DFT results

PBEsol predicts that monoclinic Al2InP2Sb (Cm) has a V/N of 24.6 Å^3/atom.